DFT results

Task: estimate the HSE06 on a learned potential's paths result for Be migration by the vacancy mechanism in BeP2 (C2/c) (charge: 2, path: the easiest).
Answer: migration barrier 2.45 eV

Q: What does r²SCAN with HSE06 band edges give for Sn on Sb's site in CuNiSbS3 (P212121)?
A: The number of singly occupied orbitals in the 0 charge state is 1 and the number of singly occupied orbitals in the -1 charge state is 0.00.

Task: estimate the HSE06 result for the triclinic Cs₄MnAs₂S₈(001) surface (P1̄, No. 2) (Cs-terminated, with MnS beneath, from the bulk band edges).
Answer: E_vac − E_VBM 4.55 eV

Q: What does r²SCAN give for the (110) surface of rock-salt CaO (Fm-3m) (ending in CaO over CaO, from the bulk band edges)?
A: The E_vac − E_VBM is 4.39 eV.

Q: What does CCSD(T) embedded in RPA+ give for interstitial Na (Naᵢ) diffusion in rock-salt magnesium oxide (singly positive) (remark: this method missed its lab check)?
A: The three-dimensional diffusion barrier is 0.32 eV.

Q: What does r²SCAN+rVV10 with HSE06 band edges give for Te vacancy in ZnTe (F-43m) (in the growth that favours it most)?
A: The formation energy with the Fermi level at midgap is 2.45 eV.

Q: What does r²SCAN+rVV10 give for trigonal cadmium fluorosulfate (P3̄, No. 147)?
A: The computed monolayer band gap is 5.46 eV and the computed minimum direct band gap of the monolayer is 6.26 eV.

Task: estimate the r²SCAN result for the (101) surface of Lu2TiO5 (Pnma) (ending in O over Ti, Lu, O, 2 O, O, O, Ti, Lu, LuO and O).
Answer: specific surface energy 1.09 J m⁻²

Q: What does r²SCAN+rVV10 give for a neutral vacancy on the P sublattice (V(P)) in orthorhombic Ba₃P₄ (Fdd2, No. 43) (16b position, fractional coordinates (0.1, 0.17, 0.98), phosphorus-rich conditions)?
A: The formation energy of the unrelaxed defect is 1.99 eV.

Task: estimate the r²SCAN result for tetragonal GdMo₂Al₄ (I4/mmm, No. 139).
Answer: ΔHf -0.40 eV atom⁻¹

Q: What does HSE06 give for interstitial S (Sᵢ) diffusion in wurtzite aluminum nitride (net charge 0) (remark: this method missed its lab check)?
A: The three-dimensional diffusion barrier is 1.36 eV.

Task: estimate the r²SCAN+rVV10 result for tetragonal ErMo(CN)₈·4H₂O (P4/nmm, No. 129) (remark: 4f levels left out).
Answer: area-normalized exfoliation energy 43.9 meV/Å^2, exfoliation energy per atom 79 meV per atom, exfoliation energy E_exf with the layer frozen at its bulk geometry 83.6 meV/Å^2 and ionisation energy I of the free-standing layer 7.25 eV